Computed values

Calculations on the (0 0 1) surface plane of ZnMg₂O₃ (No. 12) (17.0 Å thick layer) with PET-OMAD-S (machine-learned potential) yield a surface energy of 1.4 J/m2.
With PET-MAD-S 1.6 (machine-learned potential), we obtain for the (1 1 0) surface plane of zinc blende HgTe (11.5 Å thick layer) a surface energy of 0.2 J/m2.
With DFT-PBE, we obtain for the (0 1 0) surface plane of 2-MnP₄ (5.4 Å thick layer) (remark: doubtful) a surface energy of 0.9 J/m2.
With PET-OMat-S (machine-learned potential), we obtain for the (1 0 0) surface plane of RuMoGe₂ (No. 4) (14.7 Å thick layer) a surface energy of 1.8 J/m2.
With revPBE, we obtain for the (0001) surface plane of Cu₂Co (No. 164) (6.3 Å thick layer) a surface energy of 1.7 J/m2.
With SevenNet-l3i5 (machine-learned potential), we obtain for the (1 1 1) surface plane of CoSr₂H₆ (No. 225) (12.9 Å thick layer) a surface energy of 0.3 J/m2.
With DFT-PBEsol, we obtain for the (0001) surface plane of AlCoO₃ (No. 148) (17.1 Å thick layer) a surface energy of 1.6 J/m2.
Calculations on the (1 0 0) surface plane of Cu₂As (No. 129) (9.4 Å thick layer) with DFT-PBEsol yield a surface energy of 1.0 J/m2.
With MS2, we obtain for the (0 1 0) surface plane of SnPb₅Se₆ (No. 12) (12.9 Å thick layer) (remark: doubtful: it includes the strain energy of another functional's geometry) a surface energy of 0.3 J/m2.
With MACE-MPA-0 (machine-learned potential), we obtain for the (11-20) surface plane of Al₂NP (No. 156) (8.7 Å thick layer) a surface energy of 0.6 J/m2.
With PET-MAD-S 1.6 (machine-learned potential), we obtain for the (10-10) surface plane of AlScN₂ (No. 166) (3.5 Å thick layer) a surface energy of 2.4 J/m2.
Calculations on the (11-20) surface plane of NbZrN₂ (No. 187) (9.2 Å thick layer) with DFT-PBE yield a surface energy of 2.3 J/m2.
Calculations on the (1 1 0) surface plane of NiMnO₂ (No. 123) (4.4 Å thick layer) with DFT (LDA) (remark: not the ground state; doubtful: it includes the strain energy of another functional's geometry) yield a surface energy of 1.2 J/m2.
Calculations on the (001) surface of reidite (ZrSiO4) (I41/a) (5.2 Å film) with DFT-PBE (remark: doubtful: it includes the strain energy of another functional's geometry) yield a surface energy of 0.8 J/m2.
With DFT-r2SCAN, we obtain for the (0 1 0) surface plane of PdSr₂O₃ (No. 71) (7.9 Å thick layer) a surface energy of 1.2 J/m2.
With PET-MAD-S 1.6 (machine-learned potential), we obtain for the (10-10) surface of MgZnSe2 (P63mc) (10.8 Å film) a surface energy of 0.5 J/m2.
Calculations on the (1 1 0) surface plane of zinc blende MgSe (No. 216) (6.3 Å thick layer) with vdW-DF yield a surface energy of 0.6 J/m2.
Calculations on the (1 0 0) surface plane of ZnMgO₂ (No. 65) (11.6 Å thick layer) with DFT-r2SCAN yield a surface energy of 3.2 J/m2.
With DFT-PBE, we obtain for the (100) surface of WMo (Cmmm) (11.0 Å film) (remark: doubtful: it includes the strain energy of another functional's geometry) a surface energy of 3.6 J/m2.
Calculations on the (1 0 0) surface plane of ReTa (No. 65) (11.0 Å thick layer) with PET-OMat-S (machine-learned potential) yield a surface energy of 3.3 J/m2.
Calculations on the (1 1 0) surface plane of B2 RuTi (No. 221) (6.5 Å thick layer) with DFT-r2SCAN yield a surface energy of 2.8 J/m2.
With DFT-PBE, we obtain for the (11-20) surface of WC-type VN (P-6m2) (6.9 Å film) a surface energy of 3.2 J/m2.
With PBE+D3(BJ), we obtain for the (11-20) surface plane of Al₃GaPAs₃ (No. 160) (8.0 Å thick layer) (remark: doubtful: it includes the strain energy of another functional's geometry) a surface energy of 1.0 J/m2.
With DFT-PBE, we obtain for the (0 1 0) surface plane of AlGaInP₃ (No. 8) (6.0 Å thick layer) a surface energy of 0.8 J/m2.
With PET-MAD-S 1.6 (machine-learned potential), we obtain for the (100) surface of Ag (C2/m) (5.9 Å film) a surface energy of 1.1 J/m2. In the lab, Ag (Fm-3m) shows a mean surface energy of 1.1 J/m² (at the melting point).
With DFT-PBEsol, we obtain for the (001) surface of Sc2InN3 (Immm) (19.2 Å film) a surface energy of 2.8 J/m2.
With MACE-MPA-0 (machine-learned potential), we obtain for the (0001) surface plane of hcp Cd (16.9 Å thick layer) a surface energy of 0.2 J/m2. Experimentally, Cd (phase not stated) has a mean surface energy of 0.67 J/m² (573 K).
Calculations on the (1 1 0) surface plane of chalcopyrite GaAgS₂ (10.2 Å thick layer) with r²SCAN+D4 yield a surface energy of 0.6 J/m2.
With DFT-PBE, we obtain for the (10-10) surface plane of ZrN (No. 194) (11.0 Å thick layer) (remark: doubtful: it includes the strain energy of another functional's geometry) a surface energy of 2.1 J/m2.
Calculations on the (1 1 0) surface plane of zinc blende InSb (No. 216) (11.7 Å thick layer) with PET-OMAD-S+D3(BJ) (machine-learned potential) yield a surface energy of 0.7 J/m2.
With optB88-vdW, we obtain for the (1 1 1) surface plane of delta-TiH₂ (10.2 Å thick layer) a surface energy of 1.5 J/m2.
With DFT-PBE, we obtain for the (1 0 0) surface plane of AlNiCo₂ (No. 139) (7.1 Å thick layer) a surface energy of 2.2 J/m2.